* (111)-oriented tetragonal Ga2RuNi surface (P4/mmm, No. 123): RPBE adsorption energy of intact H2S (RPBE) -0.46 eV